DFT results

Nb2Ni3RhAl6 in I4mm, #107 | PET-MAD-S 1.6 (machine-learned potential) (remark: without LO-TO splitting) | top zone-centre optical mode 367 1/cm
Mg2AuCu3 in R-3m | DFT-PBEsol (remark: without LO-TO splitting) | top zone-centre optical mode 302 1/cm
MnZnGe in P4/nmm, #129 | DFT-HSE06 (remark: not the ground state; without LO-TO splitting) | top zone-centre optical mode 231 1/cm
SrZnOTe in P63mc, #186, under biaxial strain of +0.75% in the (10-10) plane | DFT-PBEsol (remark: without LO-TO splitting) | top zone-centre optical mode 566 1/cm
LiYS2 in I41/amd | DFT-HSE06 (remark: without LO-TO splitting) | top zone-centre optical mode 295 1/cm
Nb5Mo3 in P4/mmm, #123 | PET-OMat-S (machine-learned potential) (remark: without LO-TO splitting) | top zone-centre optical mode 246 1/cm
ordered Ba2.5Sr0.5OSe2 in C2/m, #12 | DFT-PBEsol (remark: without LO-TO splitting) | top zone-centre optical mode 284 1/cm
In2Ga3P4As in R3m | GFN1-xTB (tight binding) (remark: without LO-TO splitting) | top zone-centre optical mode 375 1/cm
ordered Cd0.4Zn0.6O in Cm, #8, -2.4% uniaxial strain parallel to [100] | DFT-r2SCAN (remark: without LO-TO splitting) | top zone-centre optical mode 560 1/cm
Hf2RuCu in Fm-3m, #225, uniaxial [110] strain of +1.6%, laterally clamped | DFT-HSE06 (remark: without LO-TO splitting) | top zone-centre optical mode 160 1/cm
famatinite-type Cu3AsSe4, uniaxial [001] strain of +1.6%, laterally clamped | PET-OMAD-S (machine-learned potential) (remark: without LO-TO splitting) | top zone-centre optical mode 219 1/cm
ordered Li0.5Na0.5NbS3 in Pmm2, #25 | DFT-r2SCAN (remark: without LO-TO splitting) | top zone-centre optical mode 511 1/cm
Zr3TaCN3 in Amm2, #38 | PET-MAD-S 1.6 (machine-learned potential) (remark: without LO-TO splitting) | top zone-centre optical mode 610 1/cm
SbSeCl in P21/m, #11, same cell size and shape as AsSeCl | SevenNet-0+D3(BJ) (machine-learned potential) (remark: doubtful: it relaxed to a cell whose proportions differ from the given one's by over 8%; without LO-TO splitting) | top zone-centre optical mode 234 1/cm
Mo2RhCu in P4/mmm, #123 | DFT-PBEsol (remark: without LO-TO splitting) | top zone-centre optical mode 237 1/cm
RbNa2Sc3S6 in Cm, #8 | DFT-HSE06 (remark: without LO-TO splitting) | top zone-centre optical mode 354 1/cm